Formula  Symmetry  Method  Elastic constant (C44) [GPa]  Elastic constant (C55) [GPa]  Elastic constant (C66) [GPa]
Ba<sub>2</sub>Sm<sub>2</sub>Fe<sub>4</sub>O<sub>11</sub> (barium samarium iron oxide)  Cmmm  r2SCAN+U  78.9  120  73.2